Simulation summary

In the lab, CeO2 (Fm-3m) shows an electronic permittivity of 5.31 (fluorite) and a refractive index of 2.42 (at 589 nm). We ran PBE on ceria (CeO2) in Fm-3m and found that its lowest optical phonon at the zone centre (negative if imaginary) is 256.4 cm⁻¹, its mean electronic relative permittivity is 7.957, its long-wavelength refractive index (mean over directions) is 2.821 and its birefringence (extraordinary less ordinary index) is 0.000.

When Ce3ZrO8 (cerium zirconium oxide) in C2/m is calculated with SevenNet-l3i5 (machine-learned potential), the lowest optical phonon at the zone centre (negative if imaginary) is 37.85 cm⁻¹.

We ran SevenNet-l3i5 (machine-learned potential) on BSi2Ta6 in P-62m and found that its lowest optical phonon at the zone centre (negative if imaginary) is 86.31 cm⁻¹.

We ran PBE on Sc3In2N5 (scandium indium nitride) in R-3m ((0001) plane strained biaxially by +1.5%, remaining dimensions unchanged) and found that its lowest optical phonon at the zone centre (negative if imaginary) is 75.06 cm⁻¹.

When Cs2FI in R-3m is calculated with PBE, the lowest optical phonon at the zone centre (negative if imaginary) is 38.38 cm⁻¹.

When GaAl2 intermetallic in P-3m1 (ε_[0001] = -1.5%, uniaxial) is calculated with PET-OMAD-S (machine-learned potential), the lowest optical phonon at the zone centre (negative if imaginary) is 89.32 cm⁻¹.

We ran SevenNet-l3i5 (machine-learned potential) on AlN (aluminum nitride) and found that its lowest optical phonon at the zone centre (negative if imaginary) is 237.3 cm⁻¹.

We ran PBEsol on InScN2 in P3m1 (+2% uniaxial strain along [1-100]) and found that its lowest optical phonon at the zone centre (negative if imaginary) is 123.4 cm⁻¹ and its mean electronic relative permittivity is 7.020.

When Ge2Ni2Pd4Si in Pm is calculated with PET-OMat-S (machine-learned potential), the lowest optical phonon at the zone centre (negative if imaginary) is 73.93 cm⁻¹.

We ran LDA on N2SiZn in R3m ((0001) biaxial strain, ε = -2.4%) and found that its lowest optical phonon at the zone centre (negative if imaginary) is 164.0 cm⁻¹.

When Sn4ZrGe3 (tin zirconium germanide) in P3m1 is calculated with SevenNet-l3i5 (machine-learned potential), the lowest optical phonon at the zone centre (negative if imaginary) is 19.66 cm⁻¹.

When MgTe3 (magnesium telluride) in P-42_1m ((001) plane strained biaxially by -3%, remaining dimensions unchanged) is calculated with PET-MAD-S 1.6 (machine-learned potential), the lowest optical phonon at the zone centre (negative if imaginary) is 15.98 cm⁻¹.

When VNbO4 (vanadium niobium oxide) in P-4m2 is calculated with PBEsol, the lowest optical phonon at the zone centre (negative if imaginary) is -150.5 cm⁻¹.

We ran SevenNet-0 (machine-learned potential) on ThCo2 intermetallic in Fd-3m and found that its lowest optical phonon at the zone centre (negative if imaginary) is 77.38 cm⁻¹.

When La2ZnNbO6 (lanthanum zinc niobium oxide) in P4/mmm is calculated with PET-OMat-S (machine-learned potential), the lowest optical phonon at the zone centre (negative if imaginary) is -106.7 cm⁻¹.

We ran rigid-ion Morse (force field) on a sheet of NiO (-1% biaxial strain in its plane) and found that its lowest optical phonon at the zone centre (negative if imaginary) is 503.1 cm⁻¹.

When AlAsInP in P3m1 ((0001) biaxial strain, ε = -1%) is calculated with SevenNet-0+D3(BJ) (machine-learned potential), the lowest optical phonon at the zone centre (negative if imaginary) is 63.86 cm⁻¹.

When 1T-Se2Ta ((0001) biaxial strain, ε = -4.5%) is calculated with optB88-vdW, the lowest optical phonon at the zone centre (negative if imaginary) is 151.7 cm⁻¹.

When InAlAsSb in R3m (on the lattice of GaAlAsSb) is calculated with SevenNet-l3i5 (machine-learned potential), the lowest optical phonon at the zone centre (negative if imaginary) is 32.52 cm⁻¹.

When MnWC2 in Amm2 is calculated with PET-OMat-S (machine-learned potential), the lowest optical phonon at the zone centre (negative if imaginary) is -80.56 cm⁻¹.

We ran PET-OMat-S (machine-learned potential) on AgNi3Al4 intermetallic in P4/mmm and found that its lowest optical phonon at the zone centre (negative if imaginary) is 68.16 cm⁻¹.

We ran MACE-MPA-0 (machine-learned potential) on MoP in P-6m2 (-2% uniaxial strain along [11-20]) and found that its lowest optical phonon at the zone centre (negative if imaginary) is 203.3 cm⁻¹.

We ran LDA on ScAlSb2 (scandium aluminum antimonide) in P3m1 and found that its lowest optical phonon at the zone centre (negative if imaginary) is 30.25 cm⁻¹.

We ran LDA on AsBiClCu in P3m1 and found that its lowest optical phonon at the zone centre (negative if imaginary) is 31.92 cm⁻¹.